Calculated properties

| formula | case | theory | result |
|---|---|---|---|
| Ca and Sn co-doped wurtzite AlN (8.33% and 8.33% of cation sites, respectively) | zero pressure, one Al40Ca4Sn4N48 SQS | r2SCAN+rVV10 | mean in-plane Born effective charge of N (plane normal to c) -2.57 e; Z*33(N), mean, with axis 3 along c -2.72 e |
| wurtzite GaN with Zn on 8.33% of the cation sites and Ti on 8.33% of the cation sites | (0001) film at 0% biaxial strain, one quasi-random Ga40Zn4Ti4N48 cell | r2SCAN+rVV10 | mean in-plane Born effective charge of N (plane normal to c) -2.68 e; Z*33(N), mean, with axis 3 along c -2.87 e |
| Zn and Hf co-doped wurtzite AlN (16.7% and 16.7% of cation sites, respectively) | (0001) film, -2% epitaxial strain, one Al32Zn8Hf8N48 SQS supercell | r2SCAN+rVV10 | mean in-plane Born effective charge of N (plane normal to c) -2.66 e; Z*33(N), mean, with axis 3 along c -2.81 e |
| Li and V co-doped wurtzite AlN (4.17% and 4.17% of cation sites, respectively) | zero pressure, one Al44Li2V2N48 SQS | r2SCAN+rVV10 | mean in-plane Born effective charge of N (plane normal to c) -2.53 e; Z*33(N), mean, with axis 3 along c -2.71 e |
| Zn and Hf co-doped wurtzite GaN (25% and 25% of cation sites, respectively) | zero pressure, one Ga24Zn12Hf12N48 SQS | r2SCAN+rVV10 | mean in-plane Born effective charge of N (plane normal to c) -2.76 e; Z*33(N), mean, with axis 3 along c -2.97 e |
| wurtzite Al0.67Sc0.33N with Mg on 2.08% of the cation sites and O on 2.08% of the anion sites | stress-free, one quasi-random Al31Sc16MgN47O cell | r2SCAN+rVV10 | mean in-plane Born effective charge of N (plane normal to c) -2.75 e; Z*33(N), mean, with axis 3 along c -2.92 e; mean in-plane Born effective charge of O (plane normal to c) -2.28 e; Z*33(O), mean, with axis 3 along c -2.48 e |
| Ca and Ti co-doped wurtzite AlN (8.33% and 8.33% of cation sites, respectively) | (0001) film, 0% epitaxial strain, one Al40Ca4Ti4N48 SQS supercell | r2SCAN+rVV10 | mean in-plane Born effective charge of N (plane normal to c) -2.63 e; Z*33(N), mean, with axis 3 along c -2.80 e |
| wurtzite-type Al0.67Sc0.33N substituted with magnesium on 12.5% of the cation sites and compensating nitrogen vacancies on 4.17% of the nitrogen sites | zero pressure, one Al26Sc16Mg6N46 SQS | r2SCAN+rVV10 | mean in-plane Born effective charge of N (plane normal to c) -2.73 e; Z*33(N), mean, with axis 3 along c -2.94 e |
| Zn and Ti co-doped wurtzite AlN (16.7% and 16.7% of cation sites, respectively) | (0001) film, 0% epitaxial strain, one Al32Zn8Ti8N48 SQS supercell | r2SCAN+rVV10 | mean in-plane Born effective charge of N (plane normal to c) -2.67 e; Z*33(N), mean, with axis 3 along c -2.85 e |
| Be and Hf co-doped wurtzite GaN (25% and 25% of cation sites, respectively) | zero pressure, one Ga24Be12Hf12N48 SQS | r2SCAN+rVV10 | mean in-plane Born effective charge of N (plane normal to c) -2.75 e; Z*33(N), mean, with axis 3 along c -3.00 e |
| Li and Nb co-doped wurtzite GaN (8.33% and 8.33% of cation sites, respectively) | zero pressure, one Ga40Li4Nb4N48 SQS | r2SCAN+rVV10 | mean in-plane Born effective charge of N (plane normal to c) -2.68 e; Z*33(N), mean, with axis 3 along c -2.87 e |
| Sr and Hf co-doped wurtzite AlN (25% and 25% of cation sites, respectively) | zero pressure, one Al24Sr12Hf12N48 SQS | r2SCAN+rVV10 | mean in-plane Born effective charge of N (plane normal to c) -2.81 e; Z*33(N), mean, with axis 3 along c -2.91 e |
| Ca and Ti co-doped wurtzite GaN (8.33% and 8.33% of cation sites, respectively) | (0001) film, +2% epitaxial strain, one Ga40Ca4Ti4N48 SQS supercell | r2SCAN+rVV10 | mean in-plane Born effective charge of N (plane normal to c) -2.74 e; Z*33(N), mean, with axis 3 along c -2.90 e |
| Mg and Ta co-doped wurtzite AlN (16.7% and 8.33% of cation sites, respectively) | (0001) film, -3% epitaxial strain, one Al36Mg8Ta4N48 SQS supercell | r2SCAN+rVV10 | mean in-plane Born effective charge of N (plane normal to c) -2.55 e; Z*33(N), mean, with axis 3 along c -2.70 e |
| wurtzite Al0.67Sc0.33N with Be on 12.5% of the cation sites and compensating vacancies on 4.17% of the N sites | stress-free, one quasi-random Al26Sc16Be6N46 cell | r2SCAN+rVV10 | mean in-plane Born effective charge of N (plane normal to c) -2.74 e; Z*33(N), mean, with axis 3 along c -2.94 e |
| Zn and Ti co-doped wurtzite GaN (16.7% and 16.7% of cation sites, respectively) | zero pressure, one Ga32Zn8Ti8N48 SQS | r2SCAN+rVV10 | mean in-plane Born effective charge of N (plane normal to c) -2.75 e; Z*33(N), mean, with axis 3 along c -2.91 e |